Calculated properties

Within HSE06, hexagonal Ni2Co3Pd (P-6m2, #187) (ε_biax = -1.5% in the (11-20) plane, all other strains zero) (remark: doubtful: the run may have ended in a false, metastable or unconverged electronic or spin state) is found to have a mean density of states in a window of roughly ±0.2 eV centred on EF of 0.340 states/eV per atom, a spin polarization P close to the Fermi level of -34.49 %, a largest atomic spin magnetic moment of 2.222 μB, an elastic strain energy of -102.1 meV per atom and a mean in-plane stress (negative in compression) of -6.425 GPa.
Tl2ZrCl4I2 (C2/m) was studied in PET-OMAD-S (machine-learned potential), where its ΔHf equals -1.33 eV per atom.
Within r2SCAN, hexagonal La3NiAl5 (P-62m, #189) is found to have a phonon-limited in-plane resistivity ρab at 300 K of 92.39 μΩ·cm, a c-axis electron-phonon resistivity at 300 K of 100.4 μΩ·cm, an electron-phonon mass enhancement parameter λ of 0.460 and an electron mean free path (EMFP) at 300 K of 3.219 nm.
hexagonal CoMoN2 (P63/mmc, #194) was studied in HSE06, where its ΔHf equals -0.40 eV per atom.
tetragonal YMn2Si2 (I4/mmm, #139) (in the unit cell of ScMn2Si2) was studied in HSE06, where its magnetic moment equals 1.54 μB/atom.
Within GW (G₀W₀@r2SCAN), cotunnite HfO2 (Pnma) (+2.4% biaxial strain in the (001) plane, other dimensions held) is found to have a calculated electronic band gap of 4.90 eV. Experiment gives unstrained HfO2 (monoclinic, P21/c) a band gap of 5.7 eV.
cubic Ti3Rh (Pm-3m, #221) was studied in LDA (remark: without LO-TO splitting), where its highest-frequency Γ mode without LO–TO splitting equals 296 1/cm.
cubic ScTiNi4 (F-43m, #216) was studied in r2SCAN+rVV10, where its ΔHf equals -0.40 eV per atom.
cubic Sc6In2O (Fm-3m, #225) was studied in rev-vdW-DF2, where its ΔHf equals -1.01 eV per atom.
triclinic Tl3Ga3SeS2Te3 (P1, #1) was studied in rVV10, where its longest S–X distance (X = first-shell neighbor) equals 2.280 Å.
Within HSEsol, monoclinic Zr6InGa2N3 (C2/m, #12) is found to have a mean density of states in a window of roughly ±0.4 eV centred on EF of 0.314 states/eV per atom.
chalcopyrite CuTlTe2 (biaxial ε∥ = -0.5%, (001) plane) was studied in PBEsol, where its minimum optical phonon frequency ω_min at the Γ point (imaginary modes negative) equals 36.47 1/cm.